According to harmonic transition-state theory on rev-vdW-DF2, splitting of chemisorbed SiI2CH3 into adsorbed SiICH3 and an iodine adatom on Si-terminated C54-type TiSi2(111) (remark: this method missed its lab check on barriers) has a log10(k_f/s⁻¹) at 200 °C of 11.8, a log10(k_f/s⁻¹) at 300 °C of 12.0, a log10(k_f/s⁻¹) at 400 °C of 12.1 and a common logarithm of the rate constant of the back reaction in s⁻¹ per site, at 300 °C and unit coverages of 10.1.

At the harmonic transition-state theory on rev-vdW-DF2 level, the MoOCl4* + SiCl3* → MoOCl3* + SiCl4* step on the (112) surface of tetragonal MoSi2 with Si termination (remark: this method missed its lab check on barriers; the surface itself rearranges; a lower path, on which other bonds change too, may exist; a much lower path may exist; further bonds break past the saddle) shows a log10 of the forward rate constant in site⁻¹ s⁻¹ at 200 °C and unit coverages of -6.9, a log10 of the forward rate constant in site⁻¹ s⁻¹ at 300 °C and unit coverages of -3.4 and a log10 of the forward rate constant in site⁻¹ s⁻¹ at 400 °C and unit coverages of -0.9.

At the harmonic transition-state theory on optB88-vdW//rev-vdW-DF2 level, CH3CH2CH2* dissociation to CH3CHCH2* + H* at the (10-11) surface of ruthenium (remark: the same calculation in rev-vdW-DF2 missed its lab check on barriers) shows a log10(k_f/s⁻¹) at 200 °C of 11.4, a log10(k_f/s⁻¹) at 300 °C of 11.7, a log10(k_f/s⁻¹) at 400 °C of 11.9 and a common logarithm of the rate constant of the back reaction in s⁻¹ per site, at 300 °C and unit coverages of 6.9.

According to harmonic transition-state theory on r2SCAN+rVV10//rev-vdW-DF2, H2O* → OH* + H* on Mo(110) precovered with 8.0 O/nm² (1.12 nm² of surface per periodic cell) (remark: the same calculation in rev-vdW-DF2 missed its lab check on clean surfaces' barriers; the barrier may be too high, as the path starts above the reactants' lowest state) has a log10(k_f/s⁻¹) at 200 °C of 6.6, a log10(k_f/s⁻¹) at 300 °C of 7.7, a log10(k_f/s⁻¹) at 400 °C of 8.6 and a common logarithm of the rate constant of the back reaction in s⁻¹ per site, at 300 °C and unit coverages of -1.5.